DFT-r2SCAN predicts that Ca3CuZn (C2/m, monoclinic) has an avg. Bader vol. (Ca) of 18.3 Å³, an avg. Bader vol. (Cu) of 40.3 Å³ and an avg. Bader vol. (Zn) of 44.0 Å³.
DFT-r2SCAN gives YPS (P4/nmm, tetragonal) a dip position in the reflection spectrum of 450 nm and a reflectance at the dip of 22 %.
r2SCAN+rVV10 gives NaAgReCl6 (P-31c, trigonal) a d_NN(Re–Cl) of 2.37 Å, a d_NN(Na–Cl) of 2.70 Å and a d_NN(Ag–Cl) of 2.73 Å.
r2SCAN+U gives ZnCoO3 (C2/c, monoclinic) an average Bader charge of Zn of 1.36 e, an average Bader charge of Co of 1.68 e and an average Bader charge of O of -1.02 e.
DFT-r2SCAN gives Zr2GaSn (P2_1/m, monoclinic) a main component V_zz of the EFG tensor at Ga of -4.09 ×10²¹ V/m², an asymmetry parameter of the electric field gradient at Ga of 0.61, an unsigned quadrupole coupling constant (QCC) of Ga of 16.9 MHz, a maximum gallium nuclear quadrupole resonance (NQR) frequency of 8.96 MHz, a main component V_zz of the EFG tensor at Sn of -6.73 ×10²¹ V/m² and an asymmetry parameter of the electric field gradient at Sn of 0.38.
DFT-r2SCAN gives CaMgAu2Al (I-4m2, tetragonal) an average volume per atom of 21.2 A^3/atom.
r2SCAN+rVV10 predicts that Th4OsRhTe2 (P2/m, monoclinic) has an absorption cross section per particle volume (C_abs/V) for a small sphere immersed in water, 400 to 700 nm of 11 μm²/μm³ and an absorption cross section per particle volume (C_abs/V) for a small sphere immersed in water, 700 to 1350 nm of 6.0 μm²/μm³.
r2SCAN+SOC gives HfZrMnCo (P4mm, tetragonal) a μ_orb of Mn (spins ∥ a) of -0.019 Bohr magnetons and a μ_orb of Co (spins ∥ a) of 0.057 Bohr magnetons.